Calculated properties

r2SCAN gives an O atom (bonded to 2 Ga and 1 Zn; 2.88 Å from the defect) at interstitial H (charge -1; as H on metal; nearest metals Zn at 1.7 Å, Zn at 1.7 Å, Ga at 2.5 Å, Ga at 3.1 Å and Ga at 3.3 Å) in gallium zinc oxide (amorphous, 2 Ga per 1 Zn) (remark: such values missed their lab check; a learned potential made the glass; usually not the lowest form at this charge; includes a lasting rearrangement of the glass; the sign means little, as η is near 1) a ¹⁷O C_Q of 6.45 MHz and a η_Q of 0.93.
r2SCAN+rVV10 predicts that Pb atom occupying the N lattice site of a freestanding h-BN single layer (remark: such values missed their lab check) has an ε(+2/+1) − E_v of -1.70 eV, an ε(+2/+1) − E_vac of -7.74 eV, an ε(+1/0) − E_v of 1.06 eV, an ε(+1/0) − E_vac of -4.98 eV, an ε(0/-1) − E_v of 3.48 eV and an ε(0/-1) − E_vac of -2.56 eV.
RPBE-D3//r2SCAN+rVV10 predicts that EtSH adsorbed on bare amorphous Al2O3 (coverage 0.90 per nm², reacted: split into C2H5S (on Al) and H (on O), 1 S-H bond opened) (remark: not checked against measurements; one small patch, and a learned potential made the glass; other products may be lower) has a reactive chemisorption energy, gas-phase reference (negative = exothermic) of -1.65 eV.
r2SCAN on r2SCAN+rVV10 geometries predicts that a Si atom (bonded to 2 N and 2 C) of intact adsorbed SiMe2(NMe2)2 on bare monoclinic HfO2(001) (coverage 0.95 per nm²) (remark: the surface is metastable, as it has a lower form; a bond of the surface opens) has a Bader atomic charge q(Si) in the electronic ground state of 2.92 e, a final-state Bader charge of Si, including the core-hole charge of 2.36 e and an extra electrons in the adsorbate's Bader volumes with the core hole relative to the ground state (overestimate of charge transfer) of 0.11.
HSE06 (partly with r2SCAN force constants) + T-matrix and Boltzmann transport gives P at the Te position (PTe) in ZnTe (charge state -1, free-carrier scattering neglected, defect concentration 1 × 10²⁰ cm⁻³) (remark: the same calculation in r2SCAN missed its lab check on dopants that give free carriers; the defect's scattering is probably a little low) an average rate of phonon scattering by defects at 0.5 THz from bond-stiffness changes alone of 0.015 ns⁻¹, an average rate of phonon scattering by defects at 1 THz from bond-stiffness changes alone of 0.52 ns⁻¹, an average rate of phonon scattering by defects at 1.5 THz from bond-stiffness changes alone of 8.2 ns⁻¹ and an average rate of phonon scattering by defects at 2 THz from bond-stiffness changes alone of 25 ns⁻¹.
CCSD(T)//ωB97X-D3(BJ) predicts that gas-phase loss of THF from AlF₃(thf) (thf: tetrahydrofuran) (remark: not checked against measurements) has a ΔE_diss(0 K) of 1.68 eV.
PBEsol on HSE06 geometries predicts that N on O's site with added H (charge +4; spin moment 2 μB; 0.4 Å into the amorphous InGa3Zn2O8 from the interface; nearest its centre are O at 1.3 Å, Al at 1.9 Å and O at 1.9 Å) in a stack of amorphous Al2O3 on amorphous InGa3Zn2O8 (remark: atoms' shifts narrowly missed their lab check; one small model of the interface; includes a wider rearrangement of the stack; an unsure alignment) has an initial-state O 1s binding energy shift due to the defect, for a single atom 3.9 Å from the defect centre of -0.04 eV, an initial-state Ga 2p binding energy shift due to the defect, for a single atom 4.0 Å from the defect centre of 1.11 eV, an initial-state O 1s binding energy shift due to the defect, for a single atom 4.5 Å from the defect centre of 0.10 eV, an initial-state Al 2p binding energy shift due to the defect, for a single atom 4.5 Å from the defect centre of 0.66 eV and an initial-state O 1s binding energy shift due to the defect, for a single atom 4.8 Å from the defect centre of 1.34 eV.
RPBE at r2SCAN's lattice gives the B–Si complex (BAl–SiAl) in AlN (charge -1, C1 symmetry, local vibrational mode: the 3rd highest of 4, mostly of atoms other than the defect's Si and B, in a phonon gap) (remark: its lab check passed, but had no case like this) a harmonic wavenumber of 593 1/cm.
r2SCAN+rVV10//rev-vdW-DF2 gives the reaction Ru(acac)2(CO)2* → Ru(acac)(CO)2* + acac* on Al-terminated RuAl(100) precovered with 2.5 CH3 per nm² (1.61 nm² cell, acac: acetylacetonate) (remark: the same calculation in rev-vdW-DF2 missed its lab check on clean surfaces' barriers) a transition-state energy relative to the adsorbed reactant of 0.88 eV.
rev-vdW-DF2 gives an ordered monolayer of the amine C6H7N (R-NH2 → RNH2*, R = phenyl) on bare tetragonal SrTiO3(001), TiO2-ended (4.95 molecules/nm², 3 per cell) (remark: this kind of calculation missed its lab check; not every molecule is bonded to the surface) a height of the monolayer's topmost atom above that of the uncoated surface, excluding hydrogen atoms of 5.9 Å.
HSE06 on r2SCAN geometries predicts that a Zn atom (bonded to 3 O and 1 H; to 4 O without the defect; 1.72 Å from the defect) at an O vacancy holding one H (charge +1; as H on metal; the missing O was bonded to 1 Ga and 2 Zn; nearest metals Zn at 1.8 Å, Ga at 1.8 Å, Ga at 2.8 Å, Zn at 2.9 Å and Zn at 3.4 Å) in amorphous multicomponent oxide with In, Ga and Zn cations in a mole ratio of 1:3:6 (remark: such values missed their lab check; a learned potential made the glass) has a nuclear quadrupole coupling constant C_Q of ⁶⁷Zn of -11.9 MHz.
r2SCAN gives an O atom (bonded to 2 In and 1 Ga; 3.83 Å from the defect) at interstitial H (charge +1; as a hydroxyl; nearest metals In at 2.4 Å, In at 2.6 Å, In at 2.7 Å, Ga at 2.8 Å and Ga at 2.8 Å) in amorphous multicomponent oxide with In, Ga and Zn cations in a mole ratio of 4:1:1 (remark: such values missed their lab check; a learned potential made the glass; includes a lasting rearrangement of the glass) a ¹⁷O C_Q of 5.39 MHz and a η_Q of 0.37.
r2SCAN-D4//ωB97X-D3(BJ) predicts that the gas-phase reaction Hf(CH3O)(MeCp)2(CH3) + cyclo[CH2SiH2CH2SiH2] → Hf(CH2SiH2CH2SiH2OCH3)(MeCp)2(CH3) (second reactant: a molecular model of a carbosilane ring of two Si; surface modeled: a low-k organosilicate) (remark: not checked against measurements; part of the path wasn't followed, so the barrier may be higher) has an activation enthalpy ΔH‡ at 298 K relative to separated reactants (singlet pathway) of 80.2 kJ/mol.
one-shot HSE06 on r2SCAN+rVV10 orbitals and geometries gives an M-phase (P21/c) Hf₀.₅Zr₀.₅O₂ (001) film with 6 layers of metal ions and vacuum on both sides (Hf–Zr plane-alternated film, 2×1 periodicity, bare, 1 Zn_Hf and 1 V_O per cell of area 53 Å², dopants in the second cation layer on the lower-vacuum-level side of the undoped film) (remark: the same calculation in r2SCAN+rVV10 missed its lab check) a segregation energy from the film center, negative if favorable of -0.735 eV per Zn.
r2SCAN gives interstitial Cr in TaSi2 (P6222) (remark: not checked against measurements) a dissolution energy of Cr, referenced to bulk Cr of 3.23 eV.
r2SCAN on r2SCAN+rVV10 geometries predicts that an F atom (bonded to Sn, and to 2 Cu of the surface) of intact adsorbed SnF4 on uncovered (111) face of copper (adsorbed at a surface density of 1.14 × 10¹⁴ per cm²) (remark: partly dissociated, with a bond stretched by over 18%) has a Bader atomic charge q(F) in the electronic ground state of -0.77 e, a final-state Bader charge of F, including the core-hole charge of -0.09 e and an extra electrons in the adsorbate's Bader volumes with the core hole relative to the ground state (overestimate of charge transfer) of 0.37.
HSE06 ΔSCF on r2SCAN+rVV10 geometries gives a C atom (in a molecule with no bond to the surface; bonded to H, 2 C and Hf; one of 8 alike) of intact adsorbed Hf(MeCp)2Me(OMe) on β-Si3N4(0001) with 6.0 NH2 and 6.0 NH per nm² (coverage 0.67 per nm²) (remark: not checked against measurements) a core-level C 1s binding-energy shift (relative to C bonded to H, 2 C and Hf in gaseous Hf(MeCp)2Me(OMe), a mean over 8 such atoms) of -0.98 eV.
HSE06 gives Sc at the Si position (ScSi) in sinoite (Si₂N₂O) (spin magnetic moments of 2 and 1 μB in charge states +1 and 0, respectively) an ε(+1/0) − E_v of 0.08 eV and an E_c − ε(+1/0) of 6.52 eV.
r2SCAN gives Ag at an Ni site in a-Ni₅₅W₄₅ (mean across local environments, one per site) (remark: a learned potential made the glass) a Bader charge on the Ag atom of -0.45 e, a Bader volume of Ag of 14.8 Å³, an Ag magnetic moment of 0 μ_B and a minimum interatomic distance to Ag of 2.44 Å.
r2SCAN+rVV10 gives a cell of 16 MgO formula units in the NaCl structure with 8 Be substituting for Mg (space group P1, single quasi-random configuration, relaxed stress-free cell) (remark: not checked against measurements; the rock-salt cell is probably only metastable; the rock-salt cell is far from its ideal form) a max. Mg displacement from ideal site of 0.59 Å and a max. O displacement from ideal site of 1.33 Å.
r2SCAN+rVV10//rev-vdW-DF2 predicts that the decomposition of adsorbed Mo(acac)3 to adsorbed Mo(acac)2 and adsorbed acetylacetonate on the molybdenum (110) surface precovered with 9.1 hydrogen atoms per square nanometer (1.75 nm² cell, acac: acetylacetonate) (remark: the same calculation in rev-vdW-DF2 missed its lab check on clean surfaces' barriers) has a transition-state energy relative to the adsorbed reactant of 0.49 eV and a TS energy vs. gas-phase reactant of -5.21 eV.
HSE06 on r2SCAN geometries gives a Ga atom (neighbours O at 1.80, 1.84, 1.87 and 1.92 Å; nearest metal Zn at 2.91 Å; 5.99 Å from the defect) at an O vacancy holding one H (charge 0; as H on metal; the missing O was bonded to 2 In and 2 Zn; nearest metals Zn at 1.8 Å, In at 2.1 Å, Zn at 2.5 Å, In at 2.5 Å and Zn at 3.7 Å) in amorphous multicomponent oxide with In, Ga and Zn cations in a mole ratio of 3:1:1 (remark: not checked against measurements; a learned potential made the glass; it may ionize in a larger cell; this method's Ga and In couplings were 30 to 70% too small in two measured radicals; the isotropic part lacks core polarization; this form is never the stable one in HSE06) an isotropic hyperfine parameter for ⁶⁹Ga of 139 MHz, a ⁶⁹Ga hyperfine tensor eigenvalue closest to zero of 134 MHz, a ⁶⁹Ga hyperfine tensor eigenvalue of second-largest magnitude of 135 MHz and a largest-magnitude principal value of the ⁶⁹Ga hyperfine tensor of 147 MHz.
DD-PBE0 on HSE06 geometries gives W on a lattice site (WGe) in Ge (at the measured lattice, charge -1, spin 1/2, about D2d symmetry, nucleus: Ge with 4 Ge at 2.45 Å, 6.17 Å from the atom with the most spin, mean of 4 alike) a spin density integrated over the atom's Voronoi cell of 0.005 electrons.
r2SCAN gives an H atom (neighbours In at 1.85 Å (which has 5 O), In at 1.87 Å (4 O); nearest O at 2.34 and 2.46 Å) at interstitial H (charge -1; as H on metal; nearest metals In at 1.8 Å, In at 1.9 Å, In at 2.7 Å, In at 3.0 Å and Zn at 3.2 Å) in amorphous multicomponent oxide with In, Ga and Zn cations in a mole ratio of 3:2:1 (remark: such values missed their lab check, which had only other elements; a learned potential made the glass; usually not the lowest form at this charge) a C_Q(²H) of 0.065 MHz and a η_Q of 0.34.